{"formula": "Si", "sg": "Fd-3m", "case": "cleavage through a sheet of Te on Si sites in the (111) plane, 1.95 Te per nm² or 1 per 4 primitive cells of the plane, neutral cell, cut between atomic planes 2.36 Å apart", "xc": "r2SCAN", "remark": "not checked against measurements; may depend on the slab's thickness; less certain, as the guest may lift the face's reconstruction", "change in relaxed work of separation per Te atom (bulk-to-surface segregation energy, negative if embrittling) [eV]": -2.95, "relative change in relaxed cleavage energy compared with the pristine crystal [%]": -30.4, "relaxed work of separation W_sep (both surfaces combined) [J m⁻²]": 2.11}